{"compound": "Cu5O2(PO4)2", "space_group": "P-1", "method": "r²SCAN+U", "net magnetization [μB/atom]": 0.0}
{"compound": "C6H8N4", "space_group": "P21/c", "method": "r2SCAN meta-GGA", "net magnetization [μB/atom]": 0.0}
{"compound": "TaS5", "space_group": "Cmcm", "method": "r²SCAN+rVV10", "net magnetization [μB/atom]": 0.0}
{"compound": "Sc3GeN2", "space_group": "P63/mmc", "method": "revTPSS", "net magnetization [μB/atom]": 0.0}
{"compound": "Ge2VO6", "space_group": "C2/c", "method": "r²SCAN+U", "net magnetization [μB/atom]": 0.1}
{"compound": "SnGe2O6", "space_group": "Ibam", "method": "r2SCAN meta-GGA", "net magnetization [μB/atom]": 0.0}
{"compound": "LaSc7Cr8Te8O48", "space_group": "P-1", "method": "r²SCAN+U", "net magnetization [μB/atom]": 0.0}
{"compound": "Ba7Ti2Nb4O21", "space_group": "R-3m", "method": "r2SCAN meta-GGA", "net magnetization [μB/atom]": 0.0}
{"compound": "Cs2ZnSnTe4", "space_group": "I-42m", "method": "r2SCAN meta-GGA", "net magnetization [μB/atom]": 0.0}
{"compound": "Li4Pd3", "space_group": "I4/mmm", "method": "r2SCAN meta-GGA", "net magnetization [μB/atom]": 0.0}
{"compound": "La3VO6", "space_group": "Cmc21", "method": "r2SCAN meta-GGA", "remark": "the magnetic order is undecided", "net magnetization [μB/atom]": 0.2}
{"compound": "perfluoropentacene (C22F14)", "space_group": "P21/c", "method": "r²SCAN+rVV10", "net magnetization [μB/atom]": 0.0}
{"compound": "Zn8WP8Se7S16", "space_group": "Cm", "method": "r²SCAN+D4", "net magnetization [μB/atom]": 0.0}
{"compound": "ZnN2H4Te", "space_group": "P21", "method": "r²SCAN+D4", "net magnetization [μB/atom]": 0.0}
{"compound": "Sb2AsSe", "space_group": "Cm", "method": "r²SCAN+D4", "net magnetization [μB/atom]": 0.0}
{"compound": "SrLa7Y24O48", "space_group": "P-1", "method": "HSE06 hybrid DFT", "remark": "the magnetic order is undecided", "net magnetization [μB/atom]": 0.0}
{"compound": "Sc2BiS", "space_group": "R-3m", "method": "r2SCAN meta-GGA", "net magnetization [μB/atom]": 0.0}
{"compound": "Cr7RuN16", "space_group": "P-6m2", "method": "r2SCAN meta-GGA", "remark": "the magnetic order is undecided", "net magnetization [μB/atom]": 0.0}
{"compound": "LiRhSi", "space_group": "P4/nmm", "method": "r2SCAN meta-GGA", "net magnetization [μB/atom]": 0.0}
{"compound": "Ho5Pt2Te2", "space_group": "Cmce", "method": "r2SCAN meta-GGA", "remark": "4f moments left out", "net magnetization [μB/atom]": 0.0}
{"compound": "wurtzite gallium nitride", "method": "HSE06 hybrid DFT", "net magnetization [μB/atom]": 0.0}
{"compound": "silicon monosulfide", "space_group": "Cmcm", "method": "HSE06 hybrid DFT", "net magnetization [μB/atom]": 0.0}
{"compound": "AcAl12", "space_group": "I4/mmm", "method": "r2SCAN meta-GGA", "net magnetization [μB/atom]": 0.0}
{"compound": "Sc4SiS2", "space_group": "Cmcm", "method": "r²SCAN+rVV10", "net magnetization [μB/atom]": 0.0}